DFT results

Q: What does hybrid DFT (HSE06) give for H interstitial near SiO$_{2}$ on both polar faces of GaN (depth 1.8 Å in amorphous SiO$_{2}$ from interface 1 (Ga-polar (0001) GaN/a-SiO$_{2}$), q = +1: bonded to 1 O, q = -1: bonded to 1 Si) (remark: one site in one model; shallow levels aren't counted; includes a wider rearrangement of the stack; its depth differs with its charge)?
A: The stable charge with the Fermi level at the VBM of GaN is 1 e and the stable charge with the Fermi level at the CBM of GaN is -1 e.